Simulation summary

* monoclinic FeCo2NiB4 [Pm, no. 6]: MACE-MPA-0 (machine-learned potential) cell volume per atom 7.8 Å³/atom
* rhombohedral Sc4IrCuAl2 [R-3m, no. 166], +1% equibiaxial strain in (0001): SevenNet-0 (machine-learned potential) cell volume per atom 18.6 Å³/atom
* tetragonal Co2IrPd2Si5 [P4mm, no. 99]: DFT (LDA) density of states within about 0.2 eV of the Fermi energy 0.576 states/eV per atom
* trigonal ordered Hf0.5Zr0.5S1.5Se0.5 [P3m1, no. 156]: MACE-MPA-0+D3(BJ) (machine-learned potential) bulk modulus B_0 40 GPa
* double perovskite Sr2MgWO6 [I4/m, no. 87]: PBE0@PBE calculated energy gap 5.44 eV [expt.: optical gap = 3.6 eV (onset of absorption, approximate)]
* rhombohedral LaBiIn2O6 [R32, no. 155]: DFT-PBEsol theoretical density 8.070 g/cm³, average nearest-neighbor distance ⟨d_NN⟩ 2.178 Å, a-axis length 5.868 Å, lattice parameter c 13.94 Å, ⟨d_NN⟩ (In site, 6-fold coordination) 2.149 Å
* orthorhombic ordered FeSn0.25Ge1.75 [Amm2, no. 38], +2% equibiaxial strain in (100): SevenNet-l3i5 (machine-learned potential) cell volume per atom 15.4 Å³/atom
* CdZnSe2 [P-4m2]: DFT (r2SCAN) orientationally averaged effective hole mass (harmonic average) 0.255 m0
* monoclinic Pb3ZrHfSnO9 [Pm, no. 6]: DFT-PBEsol a-axis length 5.913 Å, lattice constant b 4.110 Å, lattice parameter c 9.196 Å, theoretical density 9.052 g/cm³, average nearest-neighbor distance ⟨d_NN⟩ 2.100 Å, conventional unit cell angle β 108.7 degrees
* rhombohedral ordered W0.5Mo0.5S2 [R3m, no. 160], -1.2% equibiaxial strain in (0001): PBE+D3(BJ) relative change in the (0001) interplanar spacing 0.618 %
* trigonal PbHgSSe [P3m1, no. 156]: PET-OMat-S (machine-learned potential) (remark: without LO-TO splitting) ω_max(Γ) 223 cm^-1
* rhombohedral Ta2Ru2Ni3Si8 [R3m, no. 160]: MACE-MPA-0 (machine-learned potential) cell volume per atom 15.0 Å³/atom
* orthorhombic BaCd2S3 [Cmmm, no. 65], keeping the SrCd2S3 lattice: DFT-PBE density of states within about 0.2 eV of the Fermi energy 0.105 states/eV per atom
* cubic NaYZr2O6 [Fm-3m, no. 225]: MACE-MPA-0 (machine-learned potential) lowest optical phonon frequency at Γ (imaginary shown as negative) -306.3 cm^-1
* orthorhombic ordered LiTa0.5Nb0.5O3 [Pmm2, no. 25]: BLYP calculated energy gap 1.79 eV
* trigonal Sr3ZrTi2O9 [P-3m1, no. 164], uniaxial [0001] strain of +3%: mBJ calculated energy gap 3.19 eV